When tetragonal Zn4LaMg2 (space group I4/mmm) is calculated with HISS+SOC, the computed energy band gap is 0.00 eV. When a sheet of MgSn3O4 (space group C2/m) (1 layer) is calculated with rVV10, the computed energy band gap is 2.21 eV. We ran evGW@r2SCAN on triclinic Ge4Se5O3 (space group P1) and found that its computed energy band gap is 3.51 eV. When a 2D sheet of rhombohedral ordered Sn0.5Ge0.5Te (space group R3m) (thickness 1 layer) is calculated with HSE06, the computed energy band gap is 0.74 eV. When tetragonal Cs2N3Cl (space group P4/mbm) is calculated with HSE06, the computed energy band gap is 5.25 eV. When a (11-20)-oriented surface of rhombohedral CuGeAsS (space group R3m) (3.8 Å slab) is calculated with HSE12s, the computed energy band gap is 1.80 eV. We ran HSE12s on a (1 1 0)-oriented surface of tetragonal AgPd2W (space group P4/mmm) (7.9 Å slab) and found that its computed energy band gap is 0.00 eV. When orthorhombic Al2BaS2Se2 (space group Cccm) is calculated with HSE06, the computed energy band gap is 4.35 eV. We ran HISS+SOC on a (1 0 0)-oriented surface of orthorhombic AgScSe2 (space group P2_12_12_1) (9.9 Å slab) and found that its computed energy band gap is 2.24 eV. When monoclinic Ga4In2Te3S3 (space group Cm) is calculated with HSE06+D3(BJ), the computed energy band gap is 1.89 eV. We ran SCAN+rVV10 on a (1 0 1)-oriented surface of tetragonal Cs2PoCl2Br4 (space group I4/mmm) (6.3 Å slab) and found that its computed energy band gap is 3.18 eV. When orthorhombic RbCO (space group Fmmm) is calculated with HSE12, the computed energy band gap is 3.76 eV. We ran N12 on a (1 0 0)-oriented surface of tetragonal VTa2Si2 (space group P4/mbm) (6.4 Å slab) and found that its computed energy band gap is 0.00 eV. We ran HSE06 on tetragonal CdSe (space group P4_2/mnm) and found that its computed energy band gap is 1.65 eV. Measurements on CdSe (P63mc) find a band gap of 1.8 eV (0 K). When tetragonal CrK2FrO4 (space group I-42m) is calculated with HSE06, the computed energy band gap is 2.20 eV. We ran PBEsol+SOC on the (11-20) surface of BaIrNiCu (space group R3m) (4.2 Å film) and found that its computed energy band gap is 0.00 eV.